Calculations on Mo (bcc) sigma-5 (310)[001] symmetric tilt boundary containing Cl (1 solute atom per 0.78 nm²) with RPBE (remark: only its sign in r2SCAN was checked against measurements) yield a ΔW_sep per solute atom (Rice-Wang), as-cleaved solute site, negative for embrittlement of -4.47 eV.
With RPBE, we obtain for interstitial boron at the coincidence boundary between Al3Sc(111) and the N-terminated (0001) surface of WC-type TaN (solute coverage 1 atom per 0.87 nm², 1:4 coincidence cell, 0° rotation, TaN strained -1.6% and -1.6%) (remark: the same calculation in r2SCAN missed its lab check; an idealized interface, with no sites tried inside the TaN; the conductor would break within itself first; the fracture surfaces are metastable) a Rice-Wang change in work of separation per solute atom, solute on the TaN fracture surface (negative if embrittling) of -3.15 eV.
Calculations on H solute at the (10-13)[1-210] symmetrical tilt grain boundary in hcp Ru (1 solute atom per 0.67 nm²) with PBEsol (remark: only its sign in r2SCAN was checked against measurements) yield a Rice-Wang embrittlement energy per solute atom, signed negative for embrittlers and positive for cohesion enhancers, solute at its lowest-energy site on either fracture surface of -0.58 eV.
Calculations on Sb segregated at the Σ9 (221)[1-10] symmetric tilt grain boundary in fcc Cu (1 solute atom per 0.77 nm²) with r²SCAN (remark: only its sign was checked against measurements) yield a ΔW_sep per solute atom (Rice-Wang), as-cleaved solute site, negative for embrittlement of -1.32 eV and a work of separation with solute minus that without, per area (solute not moved to another surface site after cleavage) of -0.28 J m-2.